Computed values

Q: What does r2SCAN with HSE06 band edges give for a Zr-on-Al substitution (Zr(Al)) in Ga3AlP4 [P-43m, #215] (ordered alloy, under the most favorable growth conditions for the defect, Δμ_Zr = -2.99 eV and Δμ_Al = -1.35 eV relative to the elemental phases) (remark: not checked against measurements)?
A: The formation energy with Fermi level at valence band top (charge +1) is 1.50 eV, the formation energy with Fermi level at valence band top (charge 0) is 2.96 eV, the formation energy with Fermi level at valence band top (charge -1) is 5.00 eV, the formation energy with Fermi level at valence band top (charge -3) is 10.52 eV and the formation energy with Fermi level in mid gap is 2.64 eV.

Task: estimate the BEEF-vdW on rev-vdW-DF2 geometries result for an ordered monolayer of the phosphonic acid C4H11O3P (R-PO(OH)2 → RPO3H* + ½ H2, R = butyl) on (111) face of bare palladium (5.09 molecules per square nanometre, with 1 in the computational cell) (remark: not checked against measurements; r2SCAN+rVV10's magnetism here may be an artefact).
Answer: reaction energy per molecule (from the uncoated surface and the gas, negative if favourable) -0.39 eV and work function of the uncoated surface 5.48 eV

Task: estimate the r2SCAN result for Pd interstitial migration in alpha-aluminium oxide [R-3c, #167] (path: the lowest for long-range travel, charge +2) (remark: a change of spin could lower the barrier; the supercell may bias an open shell's anisotropy; not checked against measurements).
Answer: lowest principal value of the saddle's elastic dipole less the ground state's orientation average (positive if it expands the crystal) -3.4 eV, middle principal value of the saddle's elastic dipole less the ground state's orientation average (positive if it expands the crystal) 8.2 eV and highest principal value of the saddle's elastic dipole less the ground state's orientation average (positive if it expands the crystal) 15.3 eV

Q: What does PBEsol give for bulk diffusion of W in Mo (remark: the same calculation in r2SCAN missed its lab check)?
A: The activation energy including any defect formation is 4.47 eV.

Q: What does PBEsol give for a single P atom adsorbed on Ru(0001) (remark: not checked against measurements)?
A: The adsorption energy from the free atom (negative if bound) is -6.065 eV.

Q: What does r2SCAN give for a Zn atom (bonded to 5 O; 3.84 Å from the defect) at interstitial H (charge -1; as H on metal; nearest metals In at 1.8 Å, Zn at 1.9 Å, Zn at 2.5 Å, Zn at 3.0 Å and Zn at 3.0 Å) in amorphous In-Ga-Zn oxide (In:Ga:Zn = 1:3:6) (remark: such values missed their lab check; a learned potential made the glass; usually not the lowest form at this charge)?
A: The quadrupole coupling C_Q of ⁶⁷Zn is -6.5 MHz and the field-gradient asymmetry η is 0.76.

Task: estimate the LAK on r2SCAN geometries result for a Zn atom (bonded to 4 O; 1.67 Å from the defect) at an O vacancy (charge 0; the missing O was bonded to 1 In and 3 Zn; nearest metals Zn at 1.7 Å, Zn at 1.9 Å, Zn at 2.0 Å, In at 2.6 Å and Zn at 3.1 Å) in amorphous In-Zn oxide (In:Zn = 1:5) (remark: such values missed their lab check; a learned potential made the glass; it may ionize in a larger cell).
Answer: quadrupole coupling C_Q of ⁶⁷Zn 20.5 MHz

Task: estimate the RPBE//r2SCAN+rVV10 result for the reaction 1/2 N2(g) → N(surface) on N-covered Rh(100) at a coverage of 10.5 N atoms/nm², starting from the clean surface (cell area 1.15 nm²) (remark: r2SCAN+rVV10 missed its lab check; a rebuilt layer, which a real surface needn't reach; r2SCAN+rVV10's magnetism here may be an artefact).
Answer: mean reaction energy (from zero up to this coverage) 0.34 eV and mean reaction energy (from 7.0 per nm² up to this coverage) 1.18 eV